Calculated properties

Compound  Space group  Theory  Remark  Enthalpy of mixing ΔH_mix from the Pmm2 end members YHfZr2 and YHfTi2 [meV atom⁻¹]
Y2Hf2Zr3Ti  Fmm2  PW91  doubtful: it includes the strain energy of another functional's geometry  8.718